* monolayer SnSe on Sc(0001): r2SCAN+rVV10 with HSE06 band edges (remark: the sheet didn't stay whole; this method failed a lab check: a barrier's change between two contacts, against spectra) n-type SBH 0.803 eV, p-type SBH 0.742 eV
* body-centered cubic Nb (111)/γ-KNO₃ (112̄0): r2SCAN+rVV10 with HSE06 band edges (remark: this method failed a lab check: a barrier's change between two metals on one substrate) n-type SBH 1.29 eV, p-type SBH 3.76 eV
* orthorhombic ZrGe₂ (010)/scheelite-type CaWO₄ (001): r2SCAN+rVV10 with HSE06 band edges (remark: this method failed a lab check: a barrier's change between two metals on one substrate) n-type SBH 0.868 eV, p-type SBH 4.71 eV
* face-centered cubic Al (110)/rhombohedral SrCN₂ (011̄2): r2SCAN+rVV10 with HSE06 band edges (remark: this method failed a lab check: a barrier's change between two metals on one substrate) n-type SBH 0.894 eV, p-type SBH 3.51 eV
* I4/mmm Hf3Te2(001) on Fm-3m CaO(100): r2SCAN+rVV10 with HSE06 band edges (remark: this method failed a lab check: a barrier's change between two metals on one substrate) n-type SBH 3.97 eV, p-type SBH 1.34 eV
* trigonal Ti₆O (0001)/rhombohedral FeBO₃ (0001): r2SCAN+rVV10 with HSE06 band edges (remark: this method failed a lab check: a barrier's change between two metals on one substrate) n-type SBH 0.986 eV, p-type SBH 2.75 eV
* cubic NiAl (110)/SnSe (100) [Pnma]: r2SCAN+rVV10 with HSE06 band edges (remark: this method failed a lab check: a barrier's change between two metals on one substrate) n-type SBH 0.500 eV, p-type SBH 0.483 eV
* P63/mmc TaS2(0001) on I41/a CaWO4(101): r2SCAN+rVV10 with HSE06 band edges (remark: this method failed a lab check: a barrier's change between two metals on one substrate) n-type SBH 4.56 eV, p-type SBH 1.02 eV
* Fd-3m YNi2(111) on P63/mmc BaAgSb(0001): r2SCAN+rVV10 with HSE06 band edges (remark: this method failed a lab check: a barrier's change between two metals on one substrate) n-type SBH 0.618 eV, p-type SBH -0.264 eV
* Sn (100)/anatase-structured TiO₂ (001) stack: r2SCAN+rVV10 with HSE06 band edges n-type SBH 0.0303 eV
* Au (001)/SnO₂ (110) stack: r2SCAN+rVV10 with HSE06 band edges n-type SBH 0.0261 eV; vs observed: Au on SnO2: Schottky barrier for electrons = 0.98 eV (298 K, photoresponse)
* monolayer InSe contacted by TaS₂: r2SCAN+rVV10 with HSE06 band edges (remark: this method failed a lab check: a barrier's change between two contacts, against spectra) n-type SBH 1.77 eV, p-type SBH 0.637 eV
* orthorhombic PdGe (111)/orthorhombic BaMgF₄ (010): r2SCAN+rVV10 with HSE06 band edges (remark: this method failed a lab check: a barrier's change between two metals on one substrate) n-type SBH 3.61 eV, p-type SBH 5.85 eV
* face-centered cubic Pd (100)/B1 MgO (100): r2SCAN+rVV10 with HSE06 band edges (remark: this method failed a lab check: a barrier's change between two metals on one substrate) n-type SBH 3.92 eV, p-type SBH 2.78 eV
* Fe (110)/LaScO₃ (100) stack: r2SCAN+rVV10 with HSE06 band edges n-type SBH 1.70 eV
* NiAl on top of In₂AsP (001): r2SCAN with HSE06 band edges (remark: this method failed a lab check: a barrier's change between two contacts on one III–V crystal; this method failed a lab check: a barrier's change between two nitrides or other such compounds on Si or Ge) n-type SBH -0.0761 eV, p-type SBH 0.827 eV
* Fm-3m YP(100) on F-43m CdTe(100): r2SCAN+rVV10 with HSE06 band edges (remark: this method failed a lab check: a barrier's change between two metals on one substrate) n-type SBH 0.787 eV, p-type SBH 0.504 eV
* Pmmn CuTe(001) on Pnma MoO3(100): r2SCAN+rVV10 with HSE06 band edges (remark: this method failed a lab check: a barrier's change between two metals on one substrate) n-type SBH 0.317 eV, p-type SBH 2.89 eV
* monolayer PdS₂ contacted by VSe₂: r2SCAN+rVV10 with HSE06 band edges (remark: this method failed a lab check: a barrier's change between two contacts, against spectra) n-type SBH 1.15 eV, p-type SBH 1.09 eV
* Y₅Ge₃ on top of Si (111): r2SCAN with HSE06 band edges n-type SBH 0.335 eV, p-type SBH 0.784 eV
* Zr₅Si₃ on top of Ge (111): r2SCAN with HSE06 band edges n-type SBH 0.409 eV, p-type SBH 0.243 eV
* P63/mmc V2AlC(0001) on I-42m Zr3GeO8(101): r2SCAN+rVV10 with HSE06 band edges (remark: this method failed a lab check: a barrier's change between two metals on one substrate) n-type SBH 0.917 eV, p-type SBH 4.80 eV
* NaCl-type InTe (110)/orthorhombic KAuO₂ (010), coincidence cell 2: r2SCAN+rVV10 with HSE06 band edges (remark: this method failed a lab check: a barrier's change between two metals on one substrate) n-type SBH 1.96 eV, p-type SBH 0.939 eV
* hexagonal Co (0001)/rhombohedral CdCN₂ (011̄2): r2SCAN+rVV10 with HSE06 band edges (remark: this method failed a lab check: a barrier's change between two metals on one substrate) n-type SBH 1.67 eV, p-type SBH 1.93 eV
* Ti (0001)/KBr (001) stack: r2SCAN+rVV10 with HSE06 band edges n-type SBH 0.893 eV
* cubic YPt₃ (111)/SiO₂ (101) [I4̄2d]: r2SCAN+rVV10 with HSE06 band edges (remark: this method failed a lab check: a barrier's change between two metals on one substrate) n-type SBH 3.12 eV, p-type SBH 4.70 eV
* Fm-3m Ag(111) on Pnma Sn2S3(101), fit 2: r2SCAN+rVV10 with HSE06 band edges (remark: this method failed a lab check: a barrier's change between two metals on one substrate) n-type SBH 0.310 eV, p-type SBH 0.914 eV
* tetragonal MoSi₂ (001)/cubic KZnF₃ (100): r2SCAN+rVV10 with HSE06 band edges (remark: this method failed a lab check: a barrier's change between two metals on one substrate) n-type SBH 2.43 eV, p-type SBH 3.95 eV
* orthorhombic VB (010)/trigonal BaMg₂As₂ (0001), coincidence cell 2: r2SCAN+rVV10 with HSE06 band edges (remark: this method failed a lab check: a barrier's change between two metals on one substrate) n-type SBH 0.299 eV, p-type SBH 1.27 eV
* tetragonal TaO₂ (110)/tetragonal PdSe (100): r2SCAN+rVV10 with HSE06 band edges (remark: this method failed a lab check: a barrier's change between two metals on one substrate) n-type SBH 0.124 eV, p-type SBH 0.784 eV
* monolayer α-In2Se3 (tetrahedral In down) on Rh(100): r2SCAN+rVV10 with HSE06 band edges (remark: the sheet didn't stay whole; this method failed a lab check: a barrier's change between two contacts, against spectra) n-type SBH 0.0741 eV, p-type SBH 1.46 eV
* hexagonal YSi₂ (112̄0)/cubic GaAs (111)B: r2SCAN+rVV10 with HSE06 band edges (remark: this method failed a lab check: a barrier's change between two metals on one substrate) n-type SBH 1.10 eV, p-type SBH 0.205 eV